Co2 Pd14 S7 (110) surface in P-43m
functional: DFT-r2SCAN
surface energy: 1.17 J/m2

V6SbP in Pmna
functional: DFT-r2SCAN
volume: 13.5 Å³/atom

Bi2 Mg9 Te6 (110) surface in I213
functional: r2SCAN+rVV10
remark: may be polar
surface energy: 0.40 J/m2

Ag1 S3 Ta1 in Cc
functional: DFT-r2SCAN
formation energy: -0.81 eV/atom

Ag1 In1 S2 in P21/m
functional: DFT-r2SCAN
shear modulus: 16 GPa
Young's modulus: 41 GPa

Ga2 N2 O8 Sn2 in Pnnm
functional: r2SCAN+rVV10
volume: 13.2 Å³/atom

ordered In0.375Al0.625As in Pm
functional: DFT-HSE06
volume: 24.8 Å³/atom

Al2 Au1 Cr1 in Fm-3m
functional: DFT-r2SCAN
largest atomic moment: 3.57 μB
magnetisation: 0.75 T
size of the spin polarisation at Fermi level: 29 %
lead of parallel spins over the best other order: 216 meV per magnetic atom

Cl1 N2 S3 in Pbca
functional: HSE06+D3
net magnetic moment: 0.00 μB/atom

Fe3 Li2 Na3 O15 Zr4 in P-62m
functional: DFT-r2SCAN
magnetisation with spins free to turn: 0.00 T
net moment per magnetic atom with spins free to turn: 0.00 μB

P1 S4 Sc1 in P-1
functional: r2SCAN+rVV10
density: 2.45 g/cm³
cohesive energy: 4.42 eV/atom

NiSc2Ti3N6 in C2/m, double counting: fixed, bands: pbesol, kelvin: 600
functional: PBEsol+DMFT at 600 K with a fixed double counting, paramagnetic
paramagnet's gap by DMFT: 0.0 eV
mass enhancement by DMFT: 4.67
electronic heat capacity coefficient γ by DMFT, per formula unit: 97.5 mJ/(mol K²)
paramagnet's largest lasting local moment along one axis by DMFT: 0.75 μB
largest instantaneous local moment along one axis by DMFT: 1.40 μB